Computed values

PBE predicts that KCu4S3 (P4/mmm) has an enthalpy of formation of -0.41 eV per atom. r2SCAN predicts that Ca2ZrTe4 (Cmmm) has a magnetic moment of 0.00 μB per atom.